First-principles data

When Cd5SeTe4 in R3m, rhombohedral (biaxially strained by +1.6% in the (0001) plane) is calculated with DFT (PBEsol), the E(ε) − E(0) is 3.444 meV/atom and the mean in-plane normal stress in the tension-positive convention is 1.147 GPa. When GeSi2N4 in Pm (+1% biaxial strain in the (100) plane, other dimensions held) is calculated with PET-OMat-S (machine-learned potential), the E(ε) − E(0) is 3.433 meV/atom and the mean in-plane normal stress in the tension-positive convention is 4.783 GPa.